Simulation summary

wurtzite-structure AlN containing 8.33 at.% magnesium and 8.33 at.% hafnium relative to total cations, (0001) film at -1% biaxial strain, one quasi-random Al40Mg4Hf4N48 cell, uniform polarization reversal through the layered hexagonal structure by r²SCAN+rVV10 (remark: this method missed its lab check; real films switch at far lower fields) → homogeneous-switching coercive field from the path's steepest slope, forward 33.9 MV/cm, backward intrinsic coercive field (maximum-slope estimate from the switching path) 32.9 MV/cm
wurtzite Al0.67Sc0.33N with substitutional Si (2.08% of cations) and substitutional C (2.08% of anions), stress-free, one quasi-random Al31Sc16SiCN47 cell, uniform polarization reversal through the layered hexagonal structure by r²SCAN+rVV10 (remark: this method missed its lab check; real films switch at far lower fields) → homogeneous-switching coercive field from the path's steepest slope, forward 13.1 MV/cm, backward intrinsic coercive field (maximum-slope estimate from the switching path) 13.6 MV/cm
ZrO2 in the polar orthorhombic phase (space group Pca2_1, No. 29) with uncompensated V_O on 1.56% of O sites, (111) film at -2% biaxial strain, Zr32O63 cell, uniform polarization reversal with the polar and spacer layers swapping roles by r2SCAN meta-GGA (remark: the same calculation in r2SCAN+rVV10 missed its lab check; real films switch at far lower fields) → homogeneous-switching coercive field from the path's steepest slope, forward 7.7 MV/cm, backward intrinsic coercive field (maximum-slope estimate from the switching path) 6.0 MV/cm
wurtzite-structure GaN containing 16.7 at.% zinc and 16.7 at.% hafnium relative to total cations, (0001) film at 0% biaxial strain, one quasi-random Ga32Zn8Hf8N48 cell, uniform polarization reversal through the layered hexagonal structure by DFT-LDA (remark: the same calculation in r2SCAN+rVV10 missed its lab check; real films switch at far lower fields) → homogeneous-switching coercive field from the path's steepest slope, forward 30.9 MV/cm, backward intrinsic coercive field (maximum-slope estimate from the switching path) 31.3 MV/cm
Hf0.5Zr0.5O2 (polar orthorhombic Pca2₁) doped with Lu on 6.25% of the cation sublattice and charge-balanced by vacancies on 1.56% of O sites, (111) film at +2% biaxial strain, one quasi-random Hf15Zr15Lu2O63 cell, uniform polarization reversal with the polar and spacer layers swapping roles by r2SCAN meta-GGA (remark: the same calculation in r2SCAN+rVV10 missed its lab check; real films switch at far lower fields) → homogeneous-switching coercive field from the path's steepest slope, forward 7.2 MV/cm, backward intrinsic coercive field (maximum-slope estimate from the switching path) 6.9 MV/cm
HfO2 in the polar orthorhombic phase (space group Pca2_1, No. 29) with uncompensated V_O on 3.12% of O sites, (001) film at -2% biaxial strain, Hf32O62 cell, uniform polarization reversal with oxygen crossing the cation planes, through Pbcm by DFT (PBEsol) (remark: the same calculation in r2SCAN+rVV10 missed its lab check; real films switch at far lower fields) → homogeneous-switching coercive field from the path's steepest slope, forward 20.7 MV/cm, backward intrinsic coercive field (maximum-slope estimate from the switching path) 20.6 MV/cm
wurtzite-structure GaN containing 8.33 at.% zinc and 8.33 at.% tin relative to total cations, stress-free, one quasi-random Ga40Zn4Sn4N48 cell, uniform polarization reversal through the layered hexagonal structure by r2SCAN meta-GGA (remark: the same calculation in r2SCAN+rVV10 missed its lab check; real films switch at far lower fields) → homogeneous-switching coercive field from the path's steepest slope, forward 33.8 MV/cm, backward intrinsic coercive field (maximum-slope estimate from the switching path) 33.3 MV/cm
wurtzite ZnO with Y on 4.17% of the cation sites and compensating vacancies on 2.08% of the cation sites, stress-free, one quasi-random Zn45Y2O48 cell, uniform polarization reversal through the layered hexagonal structure by r²SCAN+rVV10 (remark: this method missed its lab check; includes an atom's hop to another site; real films switch at far lower fields) → homogeneous-switching coercive field from the path's steepest slope, forward 18.3 MV/cm, backward intrinsic coercive field (maximum-slope estimate from the switching path) 18.1 MV/cm
Ti-alloyed polar Pca2₁ ZrO2 with Ti on 12.5% of cation sites, (001) film at -2% biaxial strain, one quasi-random Zr28Ti4O64 cell, uniform polarization reversal through the tetragonal structure by DFT-LDA (remark: the same calculation in r2SCAN+rVV10 missed its lab check; real films switch at far lower fields) → homogeneous-switching coercive field from the path's steepest slope, forward 9.1 MV/cm, backward intrinsic coercive field (maximum-slope estimate from the switching path) 11.9 MV/cm
polar orthorhombic (Pca21) Hf0.75Zr0.25O2 with Gd on 6.25% of the cation sites and compensating vacancies on 1.56% of the O sites, stress-free, one quasi-random Hf23Zr7Gd2O63 cell, uniform polarization reversal with the polar and spacer layers swapping roles by r2SCAN meta-GGA (remark: the same calculation in r2SCAN+rVV10 missed its lab check; real films switch at far lower fields) → homogeneous-switching coercive field from the path's steepest slope, forward 12.5 MV/cm, backward intrinsic coercive field (maximum-slope estimate from the switching path) 9.4 MV/cm
Ba/Ta co-substituted Pca2₁ HfO2 (Ba on 3.12% of cation sites, Ta on 6.25% of cation sites), stress-free, one quasi-random Hf29Ta2BaO64 cell, uniform polarization reversal through the tetragonal structure by DFT (PBEsol) (remark: the same calculation in r2SCAN+rVV10 missed its lab check; real films switch at far lower fields) → homogeneous-switching coercive field from the path's steepest slope, forward 14.7 MV/cm, backward intrinsic coercive field (maximum-slope estimate from the switching path) 14.7 MV/cm
ZrO2 in the polar orthorhombic phase (space group Pca2_1, No. 29) with uncompensated V_O on 3.12% of O sites, (001) film at -2% biaxial strain, Zr32O62 cell, uniform polarization reversal with oxygen crossing the cation planes, through Pbcm by DFT-LDA (remark: the same calculation in r2SCAN+rVV10 missed its lab check; real films switch at far lower fields) → homogeneous-switching coercive field from the path's steepest slope, forward 15.8 MV/cm, backward intrinsic coercive field (maximum-slope estimate from the switching path) 15.8 MV/cm
polar orthorhombic (Pca21) Hf0.5Zr0.5O2, (011) film at 0% biaxial strain, one quasi-random Hf16Zr16O64 cell, uniform polarization reversal through the tetragonal structure by r2SCAN meta-GGA (remark: the same calculation in r2SCAN+rVV10 missed its lab check; real films switch at far lower fields) → homogeneous-switching coercive field from the path's steepest slope, forward 14.1 MV/cm, backward intrinsic coercive field (maximum-slope estimate from the switching path) 14.0 MV/cm
wurtzite GaN with Mg on 8.33% of the cation sites and Si on 8.33% of the cation sites, (0001) film at +2% biaxial strain, one quasi-random Ga40Mg4Si4N48 cell, uniform polarization reversal through the layered hexagonal structure by r²SCAN+rVV10 (remark: this method missed its lab check; real films switch at far lower fields) → homogeneous-switching coercive field from the path's steepest slope, forward 36.2 MV/cm, backward intrinsic coercive field (maximum-slope estimate from the switching path) 35.1 MV/cm
Ti-alloyed polar Pca2₁ HfO2 with Ti on 6.25% of cation sites, (001) film at +1% biaxial strain, one quasi-random Hf30Ti2O64 cell, uniform polarization reversal with oxygen crossing the cation planes, through Pbcm by r2SCAN meta-GGA (remark: the same calculation in r2SCAN+rVV10 missed its lab check; real films switch at far lower fields) → homogeneous-switching coercive field from the path's steepest slope, forward 17.4 MV/cm, backward intrinsic coercive field (maximum-slope estimate from the switching path) 17.4 MV/cm
polar orthorhombic (Pca21) HfO2 with Sr on 6.25% of the cation sites and Ta on 12.5% of the cation sites, stress-free, one quasi-random Hf26Ta4Sr2O64 cell, uniform polarization reversal with oxygen crossing the cation planes, through Pbcm by DFT (PBEsol) (remark: the same calculation in r2SCAN+rVV10 missed its lab check; real films switch at far lower fields) → homogeneous-switching coercive field from the path's steepest slope, forward 19.6 MV/cm, backward intrinsic coercive field (maximum-slope estimate from the switching path) 16.1 MV/cm
wurtzite BeO containing 4.17 at.% magnesium relative to total cations, stress-free, one quasi-random Be46Mg2O48 cell, uniform polarization reversal through the layered hexagonal structure by DFT (PBEsol) (remark: the same calculation in r2SCAN+rVV10 missed its lab check; real films switch at far lower fields) → homogeneous-switching coercive field from the path's steepest slope, forward 47.2 MV/cm, backward intrinsic coercive field (maximum-slope estimate from the switching path) 47.0 MV/cm
wurtzite-structure GaN containing 2.08 at.% lithium and 4.17 at.% titanium relative to total cations, stress-free, one quasi-random Ga45Ti2LiN48 cell, uniform polarization reversal through the layered hexagonal structure by r²SCAN+rVV10 (remark: this method missed its lab check; real films switch at far lower fields) → homogeneous-switching coercive field from the path's steepest slope, forward 36.2 MV/cm, backward intrinsic coercive field (maximum-slope estimate from the switching path) 36.2 MV/cm
HfO2 (polar orthorhombic Pca2₁) doped with Gd on 12.5% of the cation sublattice and charge-balanced by vacancies on 3.12% of O sites, (001) film at 0% biaxial strain, one quasi-random Hf28Gd4O62 cell, uniform polarization reversal through the tetragonal structure by r²SCAN+rVV10 (remark: this method missed its lab check; real films switch at far lower fields) → homogeneous-switching coercive field from the path's steepest slope, forward 10.2 MV/cm, backward intrinsic coercive field (maximum-slope estimate from the switching path) 2.2 MV/cm
HfO2 (polar orthorhombic Pca2₁) doped with Nd on 6.25% of the cation sublattice and charge-balanced by vacancies on 1.56% of O sites, (111) film at -2% biaxial strain, one quasi-random Hf30Nd2O63 cell, uniform polarization reversal with oxygen crossing the cation planes, through Pbcm by r2SCAN meta-GGA (remark: the same calculation in r2SCAN+rVV10 missed its lab check; real films switch at far lower fields) → homogeneous-switching coercive field from the path's steepest slope, forward 16.0 MV/cm, backward intrinsic coercive field (maximum-slope estimate from the switching path) 17.4 MV/cm
polar orthorhombic (Pca21) HfO2 with Ag on 6.25% of the cation sites and compensating vacancies on 4.69% of the O sites, stress-free, one quasi-random Hf30Ag2O61 cell, uniform polarization reversal through the tetragonal structure by DFT (PBEsol) (remark: the same calculation in r2SCAN+rVV10 missed its lab check; the tetragonal structure is no minimum here, so the path may pass by others; real films switch at far lower fields) → homogeneous-switching coercive field from the path's steepest slope, forward 11.1 MV/cm, backward intrinsic coercive field (maximum-slope estimate from the switching path) 6.0 MV/cm
wurtzite-structure AlN containing 12.5 at.% lithium and 25 at.% silicon relative to total cations, stress-free, one quasi-random Al30Si12Li6N48 cell, uniform polarization reversal through the layered hexagonal structure by DFT-LDA (remark: the same calculation in r2SCAN+rVV10 missed its lab check; real films switch at far lower fields) → homogeneous-switching coercive field from the path's steepest slope, forward 26.3 MV/cm, backward intrinsic coercive field (maximum-slope estimate from the switching path) 26.1 MV/cm
polar orthorhombic (Pca21) Hf0.25Zr0.75O2 with Ca on 3.12% of the cation sites and compensating vacancies on 1.56% of the O sites, stress-free, one quasi-random Zr24Hf7CaO63 cell, uniform polarization reversal with the polar and spacer layers swapping roles by DFT (PBEsol) (remark: the same calculation in r2SCAN+rVV10 missed its lab check; real films switch at far lower fields) → homogeneous-switching coercive field from the path's steepest slope, forward 9.3 MV/cm, backward intrinsic coercive field (maximum-slope estimate from the switching path) 8.7 MV/cm
wurtzite ZnO with Cd on 8.33% of the cation sites, (0001) film at -2% biaxial strain, one quasi-random Zn44Cd4O48 cell, uniform polarization reversal through the layered hexagonal structure by r2SCAN meta-GGA (remark: the same calculation in r2SCAN+rVV10 missed its lab check; real films switch at far lower fields) → homogeneous-switching coercive field from the path's steepest slope, forward 40.9 MV/cm, backward intrinsic coercive field (maximum-slope estimate from the switching path) 39.1 MV/cm